At the r2SCAN+U level, the (010) surface of BaMn(PO4)F2 (space group P21/c) (ending in O over Ba) shows a displacement of surface oxygen atoms away from the middle of the slab of -0.05 Å.
According to r2SCAN, the (101) surface of ScCuAu (space group I4mm, #107) (terminated by Cu over Au) has a work function φ of 4.24 eV.
At the r2SCAN with HSE06 band edges level, substitutional carbon on the oxygen site in Sm(SeO3)Cl (space group Pnma, #62) (direct coordinates 0.25 0.25 0.81, Wyckoff symbol 4c) (remark: further charges may be stable) shows a PL FWHM (300 K, hole capture, initial charge 0) of 0.58 eV.
According to r2SCAN+rVV10 with HSE06 band edges, substitutional nitrogen on the selenium site in ordered MgTe0.5Se0.5 (space group I-42d, #122) (remark: further charges may be stable) has a number of unpaired spins in charge state 0 of 1 and a number of unpaired spins in charge state -1 of 0.00.